Computed values

C5H4MnN2O5 [P21] by r2SCAN+rVV10 => stiffness matrix element C11 99.0 GPa, stiffness matrix element C12 19.7 GPa, stiffness matrix element C13 28.4 GPa, stiffness matrix element C22 27.1 GPa, stiffness matrix element C23 36.6 GPa, stiffness matrix element C33 57.1 GPa
MnCu5 [C2/m] by r²SCAN => stiffness matrix element C11 243 GPa, stiffness matrix element C12 102 GPa, stiffness matrix element C13 86.5 GPa, stiffness matrix element C22 246 GPa, stiffness matrix element C23 81.5 GPa, stiffness matrix element C33 271 GPa
La4CN [P2/m] by r2SCAN+rVV10 => stiffness matrix element C11 94.6 GPa, stiffness matrix element C12 34.3 GPa, stiffness matrix element C13 19.6 GPa, stiffness matrix element C22 98.5 GPa, stiffness matrix element C23 11.9 GPa, stiffness matrix element C33 64.9 GPa
NaYbSiO4 [Pnma] by r²SCAN => stiffness matrix element C11 186 GPa, stiffness matrix element C12 77.1 GPa, stiffness matrix element C13 75.7 GPa, stiffness matrix element C22 179 GPa, stiffness matrix element C23 67.0 GPa, stiffness matrix element C33 182 GPa
Sc2AuAl2 [P4/mbm] by r²SCAN => stiffness matrix element C11 135 GPa, stiffness matrix element C12 112 GPa, stiffness matrix element C13 57.3 GPa, stiffness matrix element C33 146 GPa, stiffness matrix element C44 71.5 GPa, stiffness matrix element C66 68.1 GPa
Ca2Rh4PdSb3 [P-4m2] by r²SCAN => stiffness matrix element C11 138 GPa, stiffness matrix element C12 83.8 GPa, stiffness matrix element C13 115 GPa, stiffness matrix element C33 171 GPa, stiffness matrix element C44 28.7 GPa, stiffness matrix element C66 40.6 GPa
spinel MgMn2O4 [I41/amd] by r2SCAN+U => stiffness matrix element C11 303 GPa, stiffness matrix element C12 74.6 GPa, stiffness matrix element C13 102 GPa, stiffness matrix element C33 173 GPa, stiffness matrix element C44 68.5 GPa, stiffness matrix element C66 31.3 GPa
SrYAgSeS2 [Cmcm] by r²SCAN (remark: elastically unstable) => stiffness matrix element C44 -18.9 GPa, stiffness matrix element C55 26.8 GPa, stiffness matrix element C66 35.9 GPa